Simulation summary

Formula, Symmetry, System, Method, Remark, Result
baddeleyite-type HfO₂, -, S–W complex (S_O–W_Hf), HSE06 hybrid DFT, S_O–W_Hf(+8) may not be converged; the host may rearrange around S_O–W_Hf(+8); a level of S_O–W_Hf may be missing, metastable (7+/8+) charge transition level above the VBM 1.28 eV; metastable (7+/8+) charge transition level below the CBM 4.41 eV
monoclinic ZrO₂, No. 14, Mg–Sr complex (Mg_Zr–Sr_Zr), HSE06 hybrid DFT, the host may rearrange around Mg_Zr–Sr_Zr(-2), metastable (2−/−) charge transition level above the VBM 1.10 eV; metastable (2−/−) charge transition level below the CBM 4.11 eV; metastable (3−/2−) charge transition level above the VBM 2.34 eV; metastable (3−/2−) charge transition level below the CBM 2.86 eV